ordered Ta$_{0.75}$Nb$_{0.25}$S$_2$ (R$\bar{3}$m, No. 166) by r2SCAN+rVV10 -> Fermi-level density of states 0.50 per eV per atom
V$_2$CrIrN (P4/mmm, No. 123) by r2SCAN -> Fermi-level density of states 0.61 per eV per atom
Ca$_2$Pd$_3$AlSi$_4$ (P$\bar{4}$m2, No. 115) by r2SCAN -> Fermi-level density of states 0.36 per eV per atom
TaVFe2 (P4/mmm) by r2SCAN -> Fermi-level density of states 0.81 per eV per atom
HfNb$_2$Mo$_8$ (C2/m, No. 12) by r2SCAN -> Fermi-level density of states 0.49 per eV per atom
Ca$_2$Cu (Pnma, No. 62) by r2SCAN+rVV10 -> Fermi-level density of states 0.70 per eV per atom
Ti4ZnC2S (P-6m2) by r2SCAN -> Fermi-level density of states 0.37 per eV per atom
Ca2Pt4AgSi3 (P-4m2) by r2SCAN -> Fermi-level density of states 0.50 per eV per atom
ZrTa$_5$C$_6$ (C2/m, No. 12) by r2SCAN -> Fermi-level density of states 0.30 per eV per atom
Sr3Y3ScTe8 (R-3m) by r2SCAN+rVV10 -> Fermi-level density of states 0.35 per eV per atom
V$_6$W$_5$Mn (Immm, No. 71) by r2SCAN -> Fermi-level density of states 0.60 per eV per atom
Y$_6$Pd$_5$Ga (Cmmm, No. 65) by r2SCAN -> Fermi-level density of states 0.64 per eV per atom